Calculated properties

LAK ΔSCF on r2SCAN geometries predicts that an In atom (neighbours O at 2.09, 2.13, 2.18, 2.18 and 2.18 Å; H at 1.87 Å; nearest metal In at 3.13 Å; 1.87 Å from the defect) at an O vacancy with one H 3.7 Å away (charge -1; as H on metal; the missing O was bonded to 3 In; the metals nearest to the vacant site are In at 1.9 Å, In at 2.0 Å, In at 2.4 Å, In at 2.7 Å and Zn at 4.0 Å) in amorphous InZnO_x (In/Zn = 5/1) (remark: not checked against measurements; a learned potential made the glass; the structure isn't a minimum in HSE06; it may ionize in a larger cell; metals trap two of the electrons, and in HSE06 such forms are almost never as stable as charge +1; without the cell's charged background, about 0.2 eV higher per unit of positive charge) has a core-level In 3d binding-energy shift (relative to its element's mean in the defect-free film) of -0.69 eV.
LAK ΔSCF on r2SCAN geometries gives an In atom (with a share of the trapped electrons; neighbours O at 2.06, 2.14, 2.21 and 2.24 Å; nearest metal Zn at 2.73 Å; 5.04 Å from the defect) at interstitial H (charge -1; as a hydroxyl; nearest metals Zn at 2.3 Å, Zn at 2.4 Å, Zn at 2.7 Å, In at 2.7 Å and In at 3.0 Å) in amorphous In-Zn oxide (In:Zn = 2:1) (remark: not checked against measurements; a learned potential made the glass; it may ionize in a larger cell; metals trap two of the electrons, and in HSE06 such forms are almost never as stable as charge +1; without the cell's charged background, about 0.2 eV higher per unit of positive charge) a core-level In 3d binding-energy shift (relative to its element's mean in the defect-free film) of -1.12 eV.
HSE06 ΔSCF on r2SCAN geometries predicts that an In atom (with a share of the trapped electrons; neighbours O at 2.11, 2.18, 2.22 and 2.32 Å; nearest metal In at 2.96 Å; 2.6 Å from the defect) at interstitial H (charge -1; as a hydroxyl; nearest metals Ga at 2.4 Å, In at 2.5 Å, In at 2.6 Å, Ga at 3.1 Å and In at 3.2 Å) in amorphous In-Ga oxide (In:Ga = 1:1) (remark: not checked against measurements; a learned potential made the glass; metals trap two of the electrons, and in HSE06 such forms are almost never as stable as charge +1; includes a lasting rearrangement of the glass; without the cell's charged background, about 0.2 eV higher per unit of positive charge) has a core-level In 3d binding-energy shift (relative to its element's mean in the defect-free film) of -0.29 eV.
r2SCAN ΔSCF predicts that an In atom (with a share of the trapped electrons; neighbours O at 2.08, 2.17, 2.29 and 2.38 Å; nearest metal Ga at 2.71 Å; 4.93 Å from the defect) at interstitial H (charge -1; as a hydroxyl; nearest metals Ga at 2.4 Å, Ga at 2.5 Å, In at 3.1 Å, Ga at 3.3 Å and Ga at 3.3 Å) in amorphous indium gallium zinc oxide with an atomic ratio of In:Ga:Zn = 1:2:1 (remark: not checked against measurements; a learned potential made the glass; metals trap two of the electrons, and in HSE06 such forms are almost never as stable as charge +1; includes a lasting rearrangement of the glass; without the cell's charged background, about 0.2 eV higher per unit of positive charge) has a core-level In 3d binding-energy shift (relative to its element's mean in the defect-free film) of -0.26 eV.
r2SCAN ΔSCF gives substitutional In on the Hf site complexed with substitutional Al on the Hf site in monoclinic HfO₂ [P2₁/c, monoclinic] (charge -2, atom: In with 7 O at 2.11 to 2.54 Å, part of the defect) (remark: such values missed their lab check, which had only other elements) a core-level In 3d binding-energy shift (relative to In on Hf's site at charge -1) of -0.02 eV, an initial-state part of the In 3d shift (relative to In on Hf's site at charge -1) of -0.01 eV and a final-state (screening) part of the In 3d shift (relative to In on Hf's site at charge -1) of -0.01 eV.
HSE06 ΔSCF on r2SCAN geometries gives an In atom (with a share of the trapped electrons; neighbours O at 2.08, 2.15, 2.32, 2.33 and 2.47 Å; nearest metal In at 3.04 Å; 1.84 Å from the defect) at an O vacancy with one H 2.3 Å away (charge -1; as H on metal; the missing O was bonded to 2 In and 1 Zn; the metals nearest to the vacant site are In at 1.6 Å, In at 1.8 Å, Zn at 2.3 Å, Zn at 2.8 Å and Zn at 3.3 Å) in amorphous In-Ga-Zn oxide (In:Ga:Zn = 2:1:2) (remark: not checked against measurements; a learned potential made the glass; metals trap two of the electrons, and in HSE06 such forms are almost never as stable as charge +1; without the cell's charged background, about 0.2 eV higher per unit of positive charge) a core-level In 3d binding-energy shift (relative to its element's mean in the defect-free film) of -0.41 eV.
r2SCAN ΔSCF gives a metal with a share of the trapped electrons at interstitial H (charge -1; with two electrons trapped on metals) in reduced-density amorphous InGaZnO₄ (ρ = 5.24 g cm⁻³) (remark: not checked against measurements; a learned potential made the glass; without the cell's charged background, about 0.2 eV higher per unit of positive charge; some sites may ionize in a larger cell; some sites aren't minima in HSE06; most sites include a lasting rearrangement of the glass; most sites are probably less stable than at charge +1) a core-level In 3d binding-energy shift (relative to its element's mean in the defect-free film, mean over 37 sites where that is In) of -0.38 eV, a core-level In 3d binding-energy shift (relative to its element's mean in the defect-free film, lowest of 37 sites where that is In) of -1.25 eV, a core-level In 3d binding-energy shift (relative to its element's mean in the defect-free film, highest of 37 sites where that is In) of 0.40 eV and a core-level In 3d binding-energy shift (relative to its element's mean in the defect-free film, mean over the 14 sites where it's bonded to 4 O) of -0.40 eV.
HSE06 ΔSCF on r2SCAN geometries gives an In atom (with a share of the trapped electrons; neighbours O at 2.13, 2.29, 2.34, 2.56 and 2.57 Å; nearest metal Zn at 2.61 Å; 2.85 Å from the defect) at interstitial H (charge -1; as a hydroxyl; nearest metals Zn at 2.5 Å, Zn at 2.6 Å, Zn at 2.6 Å, Ga at 2.7 Å and In at 2.7 Å) in amorphous indium gallium zinc oxide with an atomic ratio of In:Ga:Zn = 2:1:3 (remark: not checked against measurements; a learned potential made the glass; it may ionize in a larger cell; metals trap two of the electrons, and in HSE06 such forms are almost never as stable as charge +1; without the cell's charged background, about 0.2 eV higher per unit of positive charge) a core-level In 3d binding-energy shift (relative to its element's mean in the defect-free film) of -0.65 eV.
r2SCAN ΔSCF predicts that an In atom (neighbours O at 2.15, 2.18, 2.20, 2.23 and 2.27 Å; H at 1.96 Å; nearest metal Zn at 3.01 Å; 1.96 Å from the defect) at an O vacancy holding one H (charge +1; as H on metal; the missing O was bonded to 3 In; nearest metals In at 2.1 Å, In at 2.3 Å, In at 2.5 Å, Zn at 3.4 Å and In at 3.5 Å) in amorphous indium gallium zinc oxide with an atomic ratio of In:Ga:Zn = 5:1:6 (remark: not checked against measurements; a learned potential made the glass; without the cell's charged background, about 0.2 eV higher per unit of positive charge) has a core-level In 3d binding-energy shift (relative to its element's mean in the defect-free film) of 0.24 eV.
PBEsol ΔSCF on HSE06 geometries gives an In atom (bonded to 5 O at 2.08 to 2.21 Å and 1 N at 2.27 Å; bonded to the added N; 3.4 Å into the amorphous In2O3 from the interface) at an O vacancy with added N (charge +5; 1.6 Å into the amorphous In2O3 from the interface) in a stack of all-amorphous HfO₂-on-In₂O₃ stack (remark: atoms' shifts narrowly missed their lab check; one small model of the interface; includes a wider rearrangement of the stack; atoms move off their sites) a core-level In 3d binding-energy shift (relative to the mean line inside the amorphous In2O3 without the defect) of 0.29 eV, an initial-state part of the In 3d shift (relative to the mean line inside the amorphous In2O3 without the defect) of 0.31 eV and a final-state (screening) part of the In 3d shift (relative to the mean line inside the amorphous In2O3 without the defect) of -0.02 eV.
r2SCAN ΔSCF gives an In atom (neighbours O at 2.12, 2.18, 2.21 and 2.31 Å; H at 1.74 Å; nearest metal Ga at 3.02 Å; 1.74 Å from the defect) at an O vacancy with one H 2.1 Å away (charge -1; as H on metal; the missing O was bonded to 2 In and 1 Ga; the metals nearest to the vacant site are Ga at 1.5 Å, In at 1.7 Å, In at 2.3 Å, Ga at 3.8 Å and In at 3.9 Å) in amorphous indium gallium zinc oxide with an atomic ratio of In:Ga:Zn = 2:1:1 (remark: not checked against measurements; a learned potential made the glass; metals trap two of the electrons, and in HSE06 such forms are almost never as stable as charge +1; without the cell's charged background, about 0.2 eV higher per unit of positive charge) a core-level In 3d binding-energy shift (relative to its element's mean in the defect-free film) of 0.06 eV.
HSE06 ΔSCF on r2SCAN geometries predicts that an In atom (with a share of the trapped electrons; neighbours O at 2.08, 2.11, 2.26 and 2.34 Å; nearest metal Ga at 2.62 Å; 5.64 Å from the defect) at interstitial H (charge -1; as a hydroxyl; nearest metals Zn at 2.4 Å, Ga at 2.4 Å, Ga at 2.4 Å, Ga at 2.5 Å and Ga at 2.7 Å) in amorphous In-Ga-Zn oxide (In:Ga:Zn = 1:4:1) (remark: not checked against measurements; a learned potential made the glass; metals trap two of the electrons, and in HSE06 such forms are almost never as stable as charge +1; includes a lasting rearrangement of the glass; without the cell's charged background, about 0.2 eV higher per unit of positive charge) has a core-level In 3d binding-energy shift (relative to its element's mean in the defect-free film) of -0.65 eV.
PBEsol ΔSCF on r2SCAN geometries predicts that a P-on-In antisite complexed with substitutional Cd on the In site in zincblende InP (charge +1, atom: In with 4 P at 2.54 to 2.66 Å, 4.1 Å from the defect) (remark: such values missed their lab check, which had only other elements; one k-point can split like atoms by about 0.3 eV) has a core-level In 3d binding-energy shift (relative to the perfect crystal) of 0.35 eV.
HSE06 ΔSCF gives an In atom (bonded to 4 O at 2.12 to 2.18 Å and 1 N at 2.14 Å; bonded to the added N; 0.9 Å into the amorphous InGaZnO4 from the interface) at an O vacancy with added NH (charge 0; 1.6 Å into the amorphous InGaZnO4 from the interface) in a stack of amorphous SiO2 on amorphous InGaZnO4 (remark: atoms' shifts narrowly missed their lab check; one small model of the interface) a core-level In 3d binding-energy shift (relative to the mean line inside the amorphous InGaZnO4 without the defect) of 0.81 eV.
LAK ΔSCF on r2SCAN geometries predicts that an In atom (neighbours O at 2.09, 2.13, 2.13, 2.17 and 2.24 Å; nearest metal Zn at 2.89 Å) in amorphous InZnO_x (In/Zn = 1/1) (pristine, quenched model 7) (remark: not checked against measurements; a learned potential made the glass) has a core-level In 3d binding-energy shift (relative to its element's mean in the defect-free film) of -0.27 eV.
HSE06 ΔSCF on r2SCAN geometries predicts that an In atom (with a share of the trapped electrons; neighbours O at 2.14, 2.17, 2.23 and 2.30 Å; nearest metal In at 2.92 Å; 1.81 Å from the defect) at an O vacancy holding one H (charge -1; as H on metal; the missing O was bonded to 4 In; nearest metals In at 1.8 Å, In at 1.9 Å, In at 2.1 Å, In at 2.8 Å and Ga at 3.7 Å) in amorphous indium gallium zinc oxide with an atomic ratio of In:Ga:Zn = 5:1:3 (remark: not checked against measurements; a learned potential made the glass; it may ionize in a larger cell; metals trap two of the electrons, and in HSE06 such forms are almost never as stable as charge +1; without the cell's charged background, about 0.2 eV higher per unit of positive charge) has a core-level In 3d binding-energy shift (relative to its element's mean in the defect-free film) of -0.56 eV.